Relaxed structures from a DFT study of a regular O atom near the interface of amorphous SiO2 on β-Ga2O3(-201)

They can include metastable forms and reference structures, such as a clean host or a free molecule. Learned potentials proposed many of the starting structures, and made any amorphous part.

A reaction's end (Ga60HO156Si33, charge +1), relaxed in r2SCAN:
250
Lattice="10.5862 0 0 0.3246 10.5813 0 0 0 27.0751" pbc="T T T"
Ga 4.101 6.837 0.308
Ga 8 0.598 0.379
Ga 10.272 2.893 0.645
Ga 1.765 4.768 0.694
O 9.789 1.11 0.848
O 3.518 5.17 0.864
O 5.827 7.177 0.906
O 8.057 9.399 0.905
O 1.431 3.036 1.138
O 8.973 6.538 1.062
O 2.074 0.335 1.23
Ga 6.383 8.842 1.316
O 10.767 8.887 1.272
O 6.955 1.642 1.431
O 3.042 8.004 1.392
O 4.125 2.385 1.489
O 6.304 4.48 1.471
O 5.145 10.117 1.528
O 9.084 3.858 1.595
O 0.844 5.977 1.706
Ga 4.566 4.095 2.224
Ga 0.16 0.083 2.283
Ga 5.326 1.217 2.346
Ga 7.452 3.242 2.316
Ga 6.594 6.111 2.333
Ga 9.042 8.461 2.277
Ga 2.484 2.099 2.416
Ga 1.486 7.552 2.433
Ga 3.533 9.613 2.416
Ga 9.703 5.463 2.543
O 7.208 7.999 2.982
O 0.8 1.523 3.331
O 1.716 9.318 3.337
O 9.535 10.055 3.276
O 2.994 3.678 3.423
O 5.092 5.682 3.403
O 10.049 7.289 3.427
O 3.498 0.747 3.468
O 5.795 2.878 3.47
O 7.965 5.316 3.461
O 6.367 0.108 3.659
O 8.535 2.287 3.684
O 4.539 8.55 3.69
O 0.134 4.39 3.76
O 2.321 6.547 3.809
Ga 8.042 0.606 4.173
Ga 10.239 2.685 4.204
Ga 1.853 4.824 4.236
Ga 4.052 6.879 4.263
Ga 6.204 9.043 4.259
Ga 1.554 9.425 5.224
Ga 3.428 0.937 5.305
Ga 5.608 3.082 5.271
Ga 7.789 5.222 5.297
Ga 9.948 7.321 5.288
O 5.102 1.416 5.902
O 7.289 3.561 5.9
O 9.469 5.658 5.922
O 1.033 7.781 5.878
O 3.222 9.847 5.868
O 0.064 0.037 6.022
O 6.601 6.412 6.043
O 8.741 8.511 6.01
O 7.898 0.717 6.064
O 2.274 2.142 6.094
O 10.108 2.814 6.087
O 4.457 4.255 6.098
O 1.693 4.919 6.109
O 3.865 7.034 6.114
O 6.03 9.162 6.09
Ga 9.405 10.039 7.038
Ga 6.117 0.358 7.119
Ga 0.712 1.558 7.078
Ga 8.319 2.456 7.076
Ga 2.909 3.671 7.112
Ga 10.528 4.546 7.107
Ga 5.069 5.793 7.099
Ga 2.095 6.673 7.08
Ga 7.215 7.926 7.104
Ga 4.249 8.798 7.112
O 9.513 1.219 8.093
O 3.293 5.42 8.121
O 0.558 6.079 8.149
O 5.464 7.548 8.106
O 2.704 8.198 8.128
O 7.627 9.682 8.095
O 4.881 10.346 8.128
O 6.796 1.875 8.204
O 1.127 3.321 8.169
O 8.977 3.939 8.194
O 1.705 0.496 8.336
O 8.253 6.83 8.324
O 10.412 8.965 8.279
O 3.92 2.623 8.401
O 6.098 4.735 8.36
Ga 9.956 7.28 8.83
Ga 3.393 0.936 8.944
Ga 7.796 5.147 8.887
Ga 1.525 9.393 8.853
Ga 5.604 3.064 8.963
Ga 9.349 1.364 9.924
Ga 7.425 9.853 9.95
Ga 0.972 3.437 10.028
Ga 3.128 5.568 9.952
Ga 5.287 7.697 9.953
O 6.999 8.126 10.445
O 9.141 10.284 10.444
O 4.809 6.001 10.51
O 0.409 1.797 10.603
O 2.649 3.926 10.643
O 2.032 6.81 10.741
O 9.828 7.322 10.696
O 4.206 8.948 10.681
O 1.326 9.453 10.701
O 5.978 0.4 10.842
O 3.157 1.146 10.768
O 7.667 5.194 10.784
O 5.549 3.267 10.853
O 10.387 4.598 10.93
O 8.312 2.32 11.272
Ga 8.016 7.07 11.614
Ga 10.23 9.193 11.605
Ga 5.843 4.966 11.71
Ga 0.526 6.2 11.685
Ga 2.711 8.397 11.721
Ga 1.487 0.697 11.901
Ga 3.541 2.747 11.881
Ga 6.436 1.862 12.007
Ga 8.82 4.147 11.972
Ga 4.686 10.46 11.963
O 8.687 8.656 12.509
O 6.398 6.475 12.634
O 10.396 0.172 12.667
O 2.959 10.02 12.691
O 4.753 1.637 12.799
O 0.718 7.854 12.837
Ga 9.14 1.419 12.927
O 1.956 2.318 12.896
O 4.205 4.448 13
O 1.471 5.168 12.998
O 8.973 5.941 12.954
O 3.686 7.3 12.959
O 6.941 3.68 13.189
O 5.721 9.396 13.198
O 9.704 3.117 13.348
O 7.492 0.765 13.354
Ga 7.502 9.529 13.561
Ga 0.877 3.548 13.711
H 4.652 3.999 13.745
Ga 5.414 7.65 13.708
Ga 3.013 5.856 13.753
Si 8.407 6.564 14.428
O 7.381 7.843 14.535
Si 0.546 7.879 14.464
Si 6.993 3.854 14.844
O 0.867 9.365 14.956
O 1.669 6.829 15.052
O 9.781 7.2 15.054
O 7.781 5.246 15.178
O 5.438 3.958 15.431
O 0.737 4.178 15.434
O 4.78 7.219 15.364
O 7.625 2.538 15.545
O 9.238 0.373 15.617
O 3.124 5.152 15.722
Si 1.471 5.471 15.994
Si 0.469 10.428 16.106
O 1.124 1.136 16.292
Si 8.083 1.24 16.402
O 3.219 2.769 16.425
Si 4.165 4.066 16.445
Si 4.817 8.002 16.746
O 3.867 9.34 16.835
O 6.833 0.318 16.874
O 6.345 8.451 17.12
Si 2.094 1.986 17.303
O 0.892 5.953 17.381
O 0.497 9.536 17.441
O 8.879 1.704 17.715
O 4.525 4.526 17.95
O 4.214 7.084 17.958
Si 6.729 9.757 17.99
O 3.001 1.033 18.21
O 8.071 4.14 18.177
O 1.278 2.95 18.323
Si 3.787 10.086 18.29
O 9.111 6.427 18.724
Si 4.859 5.89 18.822
O 6.455 6.135 18.817
Si 10.726 6.272 18.79
O 5.343 10.098 18.814
Si 8.416 2.72 18.868
Si 0.975 9.2 18.954
O 7.979 9.498 18.996
Si 7.874 5.455 19.113
O 2.567 9.422 19.149
O 0.73 7.654 19.321
O 7.039 2.196 19.55
Si 0.597 3.433 19.733
O 0.521 5.047 19.748
O 10.527 10.098 19.833
O 9.688 2.822 19.853
O 4.276 5.885 20.326
Si 8.977 9.782 20.259
O 7.87 4.95 20.645
Si 6.906 1.545 21.043
O 8.067 0.44 21.088
O 1.389 3.034 21.056
O 5.452 0.876 21.256
O 9.08 8.545 21.3
O 3.283 10.285 21.722
Si 4.364 5.582 21.941
Si 7.271 4.335 22.029
O 7.297 2.716 22.081
Si 4.112 0.81 22.163
O 3.526 2.296 22.195
O 5.706 4.71 22.16
Si 2.314 3.33 22.348
O 2.998 4.794 22.334
O 0.86 8.79 22.537
Si 9.798 8.654 22.762
Si 2.14 9.776 22.824
O 4.494 6.87 22.919
O 8.243 4.907 23.173
O 1.17 0.583 23.311
O 9.251 10.007 23.49
O 9.292 7.342 23.569
O 4.553 0.49 23.683
O 1.44 3.097 23.718
O 3.047 9.184 24.021
Si 8.248 6.213 24.131
O 6.708 6.624 24.255
Si 0.9 1.723 24.4
Si 5.198 7.168 24.386
Si 4.389 9.884 24.646
O 9.906 1.601 24.747
O 5.506 8.746 24.671
Si 8.979 0.239 24.887
O 8.707 5.795 25.607
O 4.257 6.654 25.582
O 7.663 0.716 25.665
O 1.65 1.433 25.825
O 9.918 9.692 25.902
O 4.069 10.478 26.121
O 0.23 7.224 26.312
O 1.797 9.376 26.337
Si 2.249 0.173 26.67
O 10.71 4.631 26.717
Si 0.365 8.777 26.692
Si 9.78 6.036 26.764

A reaction's end (Ga60HO156Si33, charge +1), relaxed in HSE06:
250
Lattice="10.5862 0 0 0.3246 10.5813 0 0 0 27.0751" pbc="T T T"
Ga 4.104 6.844 0.301
Ga 7.997 0.609 0.365
Ga 10.263 2.911 0.653
Ga 1.755 4.781 0.689
O 9.777 1.131 0.843
O 3.506 5.183 0.849
O 5.82 7.19 0.916
O 8.05 9.417 0.906
O 1.426 3.048 1.122
O 8.971 6.55 1.056
O 2.071 0.339 1.216
Ga 6.38 8.853 1.317
O 10.762 8.901 1.27
O 6.949 1.652 1.416
O 3.043 8.013 1.387
O 4.119 2.397 1.49
O 6.294 4.492 1.476
O 5.143 10.125 1.535
O 9.075 3.873 1.599
O 0.837 5.991 1.702
Ga 4.555 4.107 2.215
Ga 0.15 0.098 2.273
Ga 5.322 1.23 2.333
Ga 7.441 3.248 2.301
Ga 6.58 6.122 2.337
Ga 9.035 8.481 2.278
Ga 2.475 2.114 2.405
Ga 1.487 7.564 2.42
Ga 3.525 9.627 2.408
Ga 9.691 5.482 2.538
O 7.197 8.024 2.979
O 0.785 1.542 3.309
O 1.707 9.328 3.329
O 9.527 10.074 3.266
O 2.977 3.698 3.402
O 5.076 5.698 3.394
O 10.033 7.304 3.422
O 3.479 0.76 3.461
O 5.787 2.887 3.463
O 7.955 5.346 3.459
O 6.361 0.125 3.653
O 8.526 2.299 3.674
O 4.529 8.563 3.687
O 10.712 4.403 3.751
O 2.313 6.559 3.8
Ga 8.034 0.621 4.166
Ga 10.227 2.701 4.192
Ga 1.841 4.839 4.225
Ga 6.19 9.066 4.249
Ga 4.04 6.894 4.255
Ga 1.552 9.427 5.216
Ga 3.424 0.941 5.298
Ga 5.608 3.082 5.264
Ga 7.786 5.228 5.292
Ga 9.944 7.326 5.282
O 5.098 1.418 5.889
O 7.287 3.565 5.885
O 9.466 5.663 5.909
O 1.03 7.785 5.865
O 3.219 9.851 5.856
O 0.067 0.036 6.023
O 8.743 8.511 6.017
O 7.899 0.72 6.055
O 2.276 2.141 6.097
O 10.109 2.816 6.075
O 4.46 4.252 6.1
O 1.693 4.922 6.099
O 6.602 6.41 6.05
O 3.863 7.035 6.106
O 6.03 9.165 6.08
Ga 9.402 10.044 7.029
Ga 6.111 0.364 7.113
Ga 0.707 1.562 7.067
Ga 8.314 2.462 7.067
Ga 2.906 3.676 7.103
Ga 10.524 4.552 7.097
Ga 5.066 5.797 7.09
Ga 2.091 6.678 7.071
Ga 7.211 7.931 7.097
Ga 4.244 8.803 7.105
O 9.505 1.229 8.087
O 3.286 5.426 8.115
O 0.549 6.09 8.128
O 5.457 7.556 8.098
O 2.694 8.208 8.109
O 7.617 9.69 8.088
O 4.868 10.357 8.11
O 6.784 1.886 8.181
O 1.119 3.329 8.161
O 8.968 3.951 8.17
O 1.697 0.501 8.331
O 8.25 6.835 8.319
O 10.408 8.97 8.274
O 3.916 2.63 8.396
O 6.093 4.74 8.356
Ga 9.951 7.286 8.82
Ga 1.519 9.398 8.844
Ga 3.384 0.945 8.931
Ga 7.791 5.153 8.874
Ga 5.6 3.071 8.952
Ga 9.357 1.355 9.918
Ga 3.134 5.562 9.945
Ga 5.292 7.692 9.945
Ga 7.43 9.847 9.944
Ga 0.975 3.434 10.019
O 7.003 8.12 10.433
O 9.145 10.279 10.433
O 4.812 5.998 10.501
O 0.413 1.797 10.591
O 2.65 3.923 10.634
O 2.044 6.8 10.746
O 9.832 7.315 10.686
O 4.215 8.937 10.68
O 1.327 9.438 10.691
O 5.987 0.39 10.841
O 3.156 1.144 10.755
O 5.561 3.266 10.842
O 7.671 5.19 10.773
O 10.394 4.595 10.923
O 8.318 2.315 11.261
Ga 8.016 7.066 11.607
Ga 10.233 9.188 11.598
Ga 5.846 4.963 11.7
Ga 0.53 6.2 11.674
Ga 2.72 8.393 11.712
Ga 1.488 0.696 11.894
Ga 3.534 2.739 11.874
Ga 6.435 1.858 11.996
Ga 8.826 4.145 11.954
Ga 4.689 10.455 11.953
O 8.684 8.653 12.489
O 10.393 0.175 12.645
O 6.394 6.473 12.623
O 2.96 10.018 12.67
O 4.752 1.632 12.777
O 0.707 7.849 12.835
Ga 9.137 1.419 12.908
O 1.951 2.317 12.884
O 8.961 5.935 12.941
O 4.202 4.443 12.99
O 1.465 5.166 12.992
O 3.683 7.298 12.967
O 6.934 3.669 13.184
O 5.721 9.388 13.187
O 7.497 0.757 13.338
O 9.705 3.114 13.327
Ga 7.498 9.524 13.539
Ga 0.873 3.546 13.7
H 4.651 4.003 13.735
Ga 3.006 5.848 13.738
Ga 5.414 7.646 13.706
Si 8.398 6.556 14.411
O 7.384 7.84 14.516
Si 0.533 7.872 14.459
Si 6.985 3.848 14.834
O 1.657 6.825 15.043
O 9.772 7.185 15.04
O 0.841 9.358 14.957
O 7.771 5.24 15.16
O 5.431 3.957 15.418
O 0.747 4.172 15.42
O 4.797 7.232 15.37
O 7.615 2.535 15.542
O 9.243 0.389 15.632
O 3.122 5.158 15.709
Si 1.468 5.468 15.98
Si 0.469 10.429 16.108
O 1.137 1.126 16.295
Si 8.083 1.25 16.41
O 3.217 2.784 16.433
Si 4.166 4.077 16.439
Si 4.836 8.008 16.751
O 3.883 9.339 16.837
O 6.841 0.325 16.889
O 6.361 8.461 17.122
Si 2.104 1.981 17.303
O 0.884 5.941 17.366
O 0.499 9.539 17.439
O 8.872 1.726 17.719
O 4.54 4.543 17.934
O 4.24 7.094 17.966
Si 6.735 9.763 17.998
O 3.025 1.033 18.196
O 8.064 4.146 18.194
O 1.286 2.929 18.331
Si 3.796 10.085 18.287
O 9.125 6.418 18.74
Si 4.875 5.894 18.824
O 6.467 6.139 18.838
Si 10.739 6.266 18.781
O 5.347 10.095 18.817
Si 8.416 2.73 18.88
Si 0.98 9.198 18.946
O 7.976 9.503 19.01
Si 7.883 5.457 19.132
O 2.567 9.435 19.141
O 0.749 7.648 19.298
O 7.05 2.198 19.571
Si 0.607 3.431 19.731
O 0.547 5.044 19.733
O 10.527 10.083 19.828
O 9.696 2.833 19.851
O 4.286 5.874 20.324
Si 8.981 9.78 20.264
O 7.881 4.947 20.659
O 8.083 0.44 21.096
Si 6.921 1.542 21.06
O 1.386 3.041 21.06
O 5.473 0.865 21.278
O 9.086 8.546 21.304
O 3.302 10.271 21.722
Si 4.375 5.574 21.938
Si 7.279 4.33 22.039
O 7.305 2.713 22.096
Si 4.12 0.806 22.162
O 3.529 2.288 22.159
O 5.717 4.706 22.161
Si 2.326 3.325 22.339
O 3.014 4.785 22.332
O 0.869 8.788 22.531
Si 9.81 8.648 22.76
Si 2.15 9.772 22.815
O 4.503 6.861 22.913
O 8.246 4.904 23.184
O 1.182 0.583 23.287
O 9.264 9.993 23.496
O 9.309 7.332 23.558
O 4.532 0.509 23.693
O 1.463 3.088 23.713
O 3.045 9.184 24.019
Si 8.257 6.217 24.128
O 6.723 6.644 24.241
Si 0.915 1.713 24.383
Si 5.211 7.175 24.372
O 5.51 8.757 24.635
Si 4.386 9.885 24.639
O 9.924 1.594 24.727
Si 8.989 0.243 24.88
O 8.706 5.809 25.607
O 4.283 6.672 25.578
O 7.677 0.732 25.65
O 1.664 1.418 25.803
O 9.916 9.708 25.912
O 4.07 10.457 26.121
O 0.221 7.236 26.311
O 1.791 9.373 26.333
Si 2.25 0.165 26.661
O 10.7 4.645 26.721
Si 0.358 8.786 26.693
Si 9.776 6.049 26.766

A reaction's end (Ga60HO156Si33, charge +1), relaxed in HSE06:
250
Lattice="10.5862 0 0 0.3246 10.5813 0 0 0 27.0751" pbc="T T T"
Ga 4.104 6.845 0.32
Ga 8.001 0.612 0.361
Ga 10.268 2.914 0.642
Ga 1.761 4.781 0.688
O 9.779 1.136 0.842
O 3.509 5.183 0.863
O 5.824 7.193 0.918
O 8.053 9.42 0.9
O 8.976 6.554 1.047
O 1.425 3.053 1.132
O 2.062 0.344 1.224
Ga 6.384 8.857 1.309
O 10.764 8.904 1.265
O 6.949 1.656 1.405
O 3.04 8.018 1.387
O 4.118 2.398 1.483
O 6.297 4.495 1.467
O 5.143 10.126 1.525
O 9.076 3.878 1.581
O 0.838 5.997 1.69
Ga 4.561 4.106 2.212
Ga 0.154 0.103 2.269
Ga 5.323 1.232 2.321
Ga 7.444 3.25 2.286
Ga 6.585 6.123 2.33
Ga 9.038 8.486 2.272
Ga 2.478 2.116 2.407
Ga 1.48 7.569 2.417
Ga 3.526 9.63 2.404
Ga 9.694 5.484 2.525
O 7.205 8.029 2.974
O 0.789 1.543 3.314
O 1.709 9.331 3.324
O 9.53 10.079 3.259
O 2.984 3.696 3.405
O 7.961 5.351 3.448
O 5.083 5.699 3.389
O 10.041 7.309 3.411
O 3.485 0.76 3.454
O 5.79 2.891 3.451
O 6.364 0.132 3.639
O 8.528 2.304 3.661
O 10.713 4.406 3.737
O 4.533 8.566 3.677
O 2.315 6.56 3.789
Ga 8.036 0.627 4.153
Ga 10.229 2.705 4.182
Ga 1.843 4.84 4.212
Ga 4.042 6.897 4.24
Ga 6.194 9.072 4.236
Ga 1.554 9.432 5.206
Ga 3.431 0.945 5.289
Ga 5.612 3.088 5.25
Ga 7.788 5.233 5.278
Ga 9.948 7.327 5.269
O 3.22 9.857 5.845
O 5.104 1.425 5.879
O 7.291 3.57 5.872
O 9.468 5.666 5.897
O 1.031 7.791 5.854
O 0.074 0.038 6.018
O 7.907 0.725 6.041
O 6.604 6.418 6.031
O 8.749 8.517 5.996
O 2.282 2.142 6.084
O 10.11 2.818 6.064
O 4.463 4.257 6.083
O 1.688 4.923 6.082
O 3.862 7.042 6.09
O 6.034 9.179 6.064
Ga 8.321 2.464 7.048
Ga 2.091 6.683 7.049
Ga 9.41 10.044 7.014
Ga 6.112 0.37 7.103
Ga 0.718 1.562 7.057
Ga 2.913 3.676 7.084
Ga 10.527 4.555 7.082
Ga 5.065 5.805 7.07
Ga 7.216 7.938 7.072
Ga 4.242 8.816 7.087
O 9.51 1.23 8.074
O 1.126 3.322 8.134
O 3.275 5.425 8.079
O 0.554 6.093 8.116
O 5.46 7.579 8.066
O 2.696 8.212 8.101
O 7.629 9.69 8.063
O 4.867 10.365 8.104
O 6.796 1.887 8.165
O 8.97 3.955 8.16
O 1.702 0.508 8.335
O 6.096 4.75 8.33
O 8.258 6.846 8.297
O 10.411 8.975 8.274
O 3.928 2.633 8.389
Ga 9.957 7.287 8.818
Ga 1.526 9.402 8.849
Ga 5.615 3.078 8.932
Ga 7.791 5.167 8.85
Ga 3.39 0.954 8.951
Ga 9.351 1.357 9.897
Ga 3.088 5.572 9.901
Ga 5.268 7.748 9.902
Ga 7.444 9.818 9.911
Ga 1.01 3.415 9.986
O 4.773 6.048 10.39
O 6.99 8.109 10.412
O 9.132 10.296 10.437
O 0.383 1.82 10.598
O 2.662 3.923 10.602
O 2.037 6.82 10.728
O 9.829 7.314 10.684
O 4.18 8.952 10.682
O 1.316 9.453 10.696
O 5.956 0.35 10.758
O 3.127 1.168 10.772
O 5.663 3.28 10.818
O 7.684 5.2 10.751
O 10.444 4.624 10.857
O 8.291 2.34 11.257
Ga 5.685 5.029 11.621
Ga 7.99 7.05 11.604
Ga 10.225 9.194 11.601
Ga 0.548 6.222 11.669
Ga 2.704 8.382 11.745
Ga 8.908 4.172 11.82
Ga 1.482 0.702 11.891
Ga 6.42 1.774 11.88
Ga 4.653 10.447 11.946
Ga 3.52 2.8 11.972
O 8.668 8.646 12.469
O 10.376 0.195 12.644
O 6.361 6.454 12.581
O 4.767 1.601 12.727
O 2.94 10.015 12.687
O 0.712 7.859 12.824
Ga 9.114 1.437 12.894
O 1.915 2.326 12.905
O 4.262 4.406 12.855
O 8.928 5.904 12.941
O 1.46 5.157 12.98
O 3.669 7.259 12.976
O 5.71 9.369 13.163
O 7.477 0.753 13.292
O 9.645 3.158 13.284
O 6.636 3.595 13.543
H 5.645 3.67 13.492
Ga 7.484 9.511 13.522
Ga 3.113 5.683 13.632
Ga 0.825 3.56 13.707
Ga 5.398 7.628 13.705
Si 8.41 6.539 14.422
O 7.373 7.807 14.487
Si 0.559 7.865 14.457
O 0.847 9.361 14.946
O 1.666 6.829 15.042
O 9.776 7.198 15.016
Si 6.978 3.863 15.16
O 7.828 5.243 15.245
O 0.717 4.191 15.412
O 4.812 7.234 15.382
O 9.231 0.342 15.684
O 7.705 2.531 15.688
O 3.123 5.126 15.708
O 5.515 3.993 15.844
Si 1.476 5.48 15.958
Si 0.47 10.391 16.128
O 1.12 1.097 16.331
Si 8.114 1.2 16.514
O 3.176 2.767 16.496
Si 4.089 4.082 16.581
Si 4.84 8.008 16.76
O 3.89 9.345 16.849
O 6.832 0.319 16.953
O 6.367 8.45 17.143
Si 2.074 1.946 17.355
O 0.887 5.924 17.36
O 0.507 9.479 17.442
O 8.911 1.624 17.836
O 4.236 7.116 17.985
Si 6.72 9.74 18.042
O 4.282 4.559 18.11
O 8.105 4.083 18.198
O 2.994 0.998 18.25
Si 3.781 10.053 18.317
O 1.236 2.883 18.372
O 9.09 6.386 18.702
O 6.419 6.025 18.783
Si 10.709 6.239 18.76
Si 8.435 2.688 18.939
Si 4.81 5.911 18.877
O 5.33 10.06 18.858
Si 0.967 9.156 18.959
Si 7.86 5.41 19.105
O 7.961 9.475 19.05
O 2.557 9.378 19.158
O 0.705 7.614 19.314
O 7.039 2.2 19.6
O 0.506 5.027 19.73
Si 0.592 3.419 19.771
O 10.523 10.064 19.83
O 9.687 2.815 19.941
Si 8.98 9.773 20.285
O 4.291 5.992 20.395
O 7.856 4.938 20.646
O 8.085 0.442 21.11
Si 6.917 1.542 21.086
O 1.41 3.064 21.085
O 5.469 0.867 21.292
O 9.089 8.543 21.328
O 3.297 10.293 21.737
Si 7.269 4.34 22.04
Si 4.378 5.615 21.985
O 7.292 2.722 22.118
Si 4.122 0.817 22.183
O 3.541 2.304 22.208
O 5.712 4.729 22.181
Si 2.339 3.347 22.37
O 3.022 4.808 22.367
O 0.877 8.799 22.55
Si 9.82 8.653 22.777
Si 2.155 9.785 22.834
O 4.512 6.891 22.966
O 8.245 4.928 23.17
O 1.187 0.593 23.315
O 9.269 10.003 23.5
O 9.323 7.341 23.584
O 4.557 0.501 23.703
O 1.461 3.107 23.734
O 3.059 9.194 24.031
Si 8.265 6.224 24.135
O 6.737 6.665 24.272
Si 0.907 1.732 24.397
Si 5.224 7.187 24.419
O 9.913 1.612 24.727
O 5.511 8.766 24.714
Si 4.392 9.898 24.663
Si 8.988 0.255 24.881
O 7.672 0.738 25.649
O 8.72 5.79 25.605
O 4.287 6.657 25.604
O 1.639 1.442 25.828
O 9.918 9.723 25.915
O 4.059 10.499 26.128
O 0.223 7.245 26.302
O 1.792 9.387 26.333
Si 2.238 0.184 26.667
O 10.716 4.647 26.714
Si 0.36 8.793 26.689
Si 9.788 6.05 26.761
